Crystal; Space group; Case; Theory; Remark; Result
alpha-Al2O3; R-3c; (La_{Al}–Mg_{Al}) defect complex, charge 0, spin 1/2, about C1 symmetry, nucleus: Mg with 6 O at 1.89 to 2.27 Å, part of the defect, 2.27 Å from the atom with the most spin; r2SCAN on HSE06 geometries; -; local spin population from Voronoi analysis -0.003 electrons
hydroxylated monoclinic ZrO2(-111), with 4.5 bridging OH per nm²; -; reaction O-H* + Zr(OMe)4 → O-Zr(OMe)3* + MeOH (first ligand exchange), periodic cell with a 1.33 nm² cross section; HSE06-D3(BJ)//r2SCAN+rVV10; r2SCAN+rVV10 missed its lab check on barriers; "E_act (adsorbed reactants → TS) 0.68 eV; transition state energy ETS referenced to the non-interacting reactants -3.53 eV; reverse barrier height measured from the adsorbed product state 0.13 eV; effective activation barrier E_eff (maximum height of any state above any preceding state, desorption included) 1.14 eV"
V_Ga near the HfO2/GaN(0001) interface; -; 4.2 Å into the GaN from interface 2, the N face, (000-1), of GaN against HfO2, at a site bonded to 4 N, Fermi level at the VBM of GaN, against α-Ga; HISS; "one site in one model; the defect moves or rebonds away from this site; a hybrid's energy for a metal is a doubtful reference; not checked against measurements"; "formation energy of the +2 charge state 5.05 eV; formation energy of the +1 charge state 7.20 eV"
WC; P-6m2; Zn diffusing by the vacancy mechanism, W-substitutional, in a pair with V_W, rich limits at Δμi = 0 or zero vacancy formation energy, whichever is reached first, without other compounds; RPBE on r2SCAN geometries; "the same calculation in r2SCAN missed its lab check; diffusion in real samples may be far faster"; "Q with thermal equilibrium vacancies (W-rich limit) 8.56 eV; Q with thermal equilibrium vacancies (C-rich limit) 8.15 eV"
(100) germanium substrate, originally bare with buckled dimers in a p(2×2) pattern, that has taken up 12.5 × 10¹⁴ Cl atoms cm⁻²; -; recoil ejection of GeCl2 from the surface, entire GeCl2 fragment knocked perpendicularly away from the surface, initially held by 2 Ge–Ge bonds with its Ge atom 1.46 Å lower than the highest atom, lateral cell area 1.28 nm², 0 K; HSE06 on r2SCAN geometries; the same calculation in r2SCAN missed its lab check on differences between elements' cohesive energies; rigid separation energy of neutral GeCl2 from the surface (no atoms relaxed) 2.19 eV
HfO2; Pca21; W_{Hf} defect, charge 0, spin 1, about C1 symmetry, nucleus: Hf with 7 O at 2.03 to 2.27 Å, 3.39 Å from the atom with the most spin; HSE06; "hardly checked against measurements for such a metal; the electron may be partly the host's own; the isotropic part lacks core polarization"; "A_iso(¹⁷⁷Hf) 6.44 MHz; dipolar ¹⁷⁷Hf hyperfine coupling constant T (A∥ = a_iso + 2T) 0.27 MHz"
rhombohedral perovskite LaAlO3; -; W_{Al} defect; HSE06; -; highest stable charge q 3 e
amorphous In-Ga mixed oxide with a molar In-to-Ga ratio of 1:5; -; "H atom (of a hydroxyl; nearest O at 0.974 and 2.07 Å; its O has Ga at 1.89 Å (which has 4 O), Ga at 2.03 Å (6 O)) at interstitial H (charge +1; as a hydroxyl; nearest metals Ga at 2.3 Å, Ga at 2.5 Å, Ga at 2.5 Å, Ga at 2.7 Å and Ga at 3.2 Å)"; r2SCAN; "such values missed their lab check, which had only other elements; a learned potential made the glass"; "nuclear quadrupole coupling constant C_Q of ²H 0.265 MHz; quadrupolar asymmetry parameter ηQ 0.10"
amorphous In-Zn oxide (In:Zn = 2:1); -; "Zn atom (bonded to 4 O; 3.00 Å from the defect) at interstitial H (charge -1; as H on metal; nearest metals In at 1.9 Å, In at 2.0 Å, Zn at 2.5 Å, Zn at 2.8 Å and In at 3.0 Å)"; r2SCAN; "not checked against measurements; a learned potential made the glass; usually not the lowest form at this charge; without the cell's charged background, about 0.2 eV higher per unit of positive charge; with the core hole its sign may differ"; "Zn 1s XPS binding energy shift (initial-state approximation) referenced to the mean of all Zn sites in the defect-free film 0.16 eV; initial-state Zn 1s core-level shift (CLS) from the same atom's binding energy in the pristine structure 0.08 eV"
O vacancy near the interface of SiO2 on both polar faces of 4H-SiC; -; 5.2 Å into the amorphous SiO2 from interface 1, the Si face, (0001), of 4H-SiC against SiO2, total charge 0, reaction: Si-Si + a free H atom → Si• + H-Si, or a bridge of H; r2SCAN; "one path at one site in one model; more than one step, with one saddle converged; not checked against measurements"; ETS − E(neutral site) − E(free H atom) -0.04 eV
Si-I; -; (Au_{Si}–Te_{Si}) defect complex, charge +1, spin 1, about C3v symmetry, nucleus: Au with 3 Si at 2.40 Å and 1 Te at 2.74 Å, part of the defect and with the most spin; r2SCAN on HSE06 geometries; "transition-metal guests' couplings missed their lab check; the ground state is unsure; the orbital term is left out, and may be large"; "isotropic HFCC of gold-197 -54.7 MHz; ¹⁹⁷Au anisotropic hyperfine coupling b (A∥ = a + 2b) -10.7 MHz"
P-4m2 phase of GaAlAs2 with selenium substituted for 3.12% of its arsenic atoms (6.8×10²⁰ dopants per cm³); -; ordered alloy, periodic dopants in charge state q = 0, undoped lattice parameters from r2SCAN, w/o SOC; HSE06 on r2SCAN geometries; this method missed its lab check; "c-axis optical effective mass of the undoped host at the same electron density in the rigid-band approximation 0.368 m0; optical effective mass perpendicular to the c axis (undoped host, rigid bands, same electron concentration) 0.307 m0"
amorphous In-Ga-Zn oxide (In:Ga:Zn = 3:1:2); -; "Zn atom (bonded to 4 O; 3.25 Å from the defect) at an O vacancy holding one H (charge -1; as H on metal; the missing O was bonded to 3 In and 1 Ga; nearest metals In at 2.0 Å, Ga at 2.1 Å, In at 2.2 Å, In at 2.2 Å and Zn at 3.3 Å)"; r2SCAN; "such values missed their lab check; a learned potential made the glass; it may ionize in a larger cell; metals trap two of the electrons, and in HSE06 such forms are almost never as stable as charge +1"; "⁶⁷Zn C_Q 10.0 MHz; quadrupolar asymmetry parameter ηQ 0.43"
amorphous indium gallium zinc oxide with an atomic ratio of In:Ga:Zn = 2:1:3; -; "In atom (bonded to 6 O; 2.61 Å from the defect) at interstitial H (charge +1; as a hydroxyl; nearest metals Zn at 2.4 Å, Zn at 2.4 Å, In at 2.5 Å, In at 2.6 Å and In at 2.7 Å)"; r2SCAN; "such values missed their lab check, which had only other elements; a learned potential made the glass; the sign means little, as η is near 1"; "¹¹⁵In quadrupolar coupling constant C_Q -135 MHz; quadrupolar asymmetry parameter ηQ 0.93"
interstitial H near the interface of SiO2 on relaxed Si0.5Ge0.5(001); -; 1.0 Å into the amorphous SiO2 from interface 2, bonded to 1 Ge + 1 Si at charge +1, bonded to 1 Si at charge -1, Fermi level at the VBM of Si0.5Ge0.5, against H2 molecules; HISS; "one site in one model; not checked against measurements"; "formation energy of the +1 charge state 0.75 eV; formation energy of the 0 charge state 1.52 eV; formation energy of the -1 charge state 2.39 eV"
gas-phase formation of In(SiCl3)F2 and HF from InF3 and SiHCl3 by silylation; -; -; r2SCAN-D4//ωB97X-D3(BJ); not checked against measurements; ΔH_rxn at 298 K 0.3 kJ mol⁻¹
zinc-blende BP; F-43m; F on P's site, charge -1, 1 unpaired electron, F relaxed off the site; HSE06 (partly with r2SCAN force constants) + T-matrix; "not checked against measurements; leaves out scattering by the defect's spin or reorientation; from a small supercell, whose images affect the defect strongly"; lowest resonance frequency in phonon scattering from the phase shifts, including broad resonances 4.6 THz
Si0.5Ge0.5(100)-(2×1), with one H on each dimer atom; -; "C atom (in C9H21O3Ti; bonded to H, O and 2 C; one of 3 alike) of the adsorbed product of the step Si-H* + Ti(OiPr)4 → Si-Ti(OiPr)3* + iPrOH, coverage 0.82 per nm²"; r2SCAN ΔSCF on r2SCAN+rVV10 geometries; "not checked against measurements; one random arrangement of the alloy; the product may have lower forms"; "core-level C 1s binding-energy shift (relative to C bonded to H, O and 2 C in gaseous Ti(OiPr)4) -0.40 eV; initial-state part of the C 1s shift (relative to C bonded to H, O and 2 C in gaseous Ti(OiPr)4) 0.84 eV; final-state (screening) part of the C 1s shift (relative to C bonded to H, O and 2 C in gaseous Ti(OiPr)4) -1.24 eV"
elementary step CpH* → (Cp)* + H* over Pt(111); -; -; optB88-vdW//rev-vdW-DF2; not checked against measurements; ΔE_rxn (species adsorbed separately) -0.06 eV
clean Mo(110); -; "surface Mo atom (bonded to H and 10 Mo, and to C and Hf of the adsorbate; 0.2 Å above the adsorbate-free surface's top heavy atom) beside reacted Hf(MeCp)2Me(OMe) (rearranged), at a coverage of 0.65/nm²"; PBEsol ΔSCF on r2SCAN+rVV10 geometries; "its lab check passed, but had no case like this; other products may be lower"; "Mo 3d5/2 binding energy (referenced to the Fermi level, calibrated to one measured line) 227.75 eV; Mo 3d5/2 core-level shift with respect to the substrate line -0.15 eV"
amorphous indium gallium zinc oxide with an atomic ratio of In:Ga:Zn = 1:1:4; -; "Ga atom (neighbours O at 1.83, 1.85 and 1.88 Å; H at 1.63 Å; nearest metal Zn at 2.96 Å; 1.63 Å from the defect) at an O vacancy holding two H (charge +2; as one H on metal and a hydroxyl; the missing O was bonded to 1 In, 1 Ga and 2 Zn; nearest metals Ga at 1.9 Å, Zn at 2.0 Å, In at 2.6 Å, Ga at 3.3 Å and Zn at 3.5 Å)"; LAK ΔSCF on r2SCAN geometries; "not checked against measurements; a learned potential made the glass; the structure isn't a minimum in HSE06; without the cell's charged background, about 0.2 eV higher per unit of positive charge"; Ga 2p binding energy relative to the average for gallium in the defect-free film 0.43 eV
the reaction Ni(iPr-amd)2* → Ni(CH3CH(CH3)NC(CH3)NC(CH3)CH3)(iPr-amd)* + H* on Al/Ni-terminated NiAl(110) precovered with 1.8 CH3CH(CH2)CH3 per nm²; -; 1.64 nm² cell, iPr-amd: N,N'-diisopropylacetamidinate; RPBE//rev-vdW-DF2; "the clean surface was searched harder than the layer; it binds differently on the clean surface"; ΔETS relative to the clean surface (gas-phase reference for both) 1.28 eV
amorphous InGaZnO4 of low density (5.53 g/cm³); -; O atom (neighbours Ga at 1.84 Å (which has 4 O), Zn at 1.92 Å (4 O), In at 2.07 Å (5 O)), defect-free, quenched sample 8, 1 eV broadening, energy scale calibrated to ZnO's measured peak; LAK with a full core hole on r2SCAN geometries; "not checked against measurements; a learned potential made the glass"; σ_peak of the O K-edge absorption (single peak) 1.43 Mb
Pca2_1 ZrO2 (111) slab in vacuum (6 cation layers); -; polar axis c, with 1 × (OH⁻ added on the positive face and H⁺ added on the negative face), doped with 1 Si for Zr per 46 Å² cell, dopants in the middle layers; r2SCAN on r2SCAN+rVV10 geometries; not checked against measurements; silicon doping energy ΔE for film + SiO2 (α-cristobalite) → doped film + ZrO2 (monoclinic) 2.139 eV per Si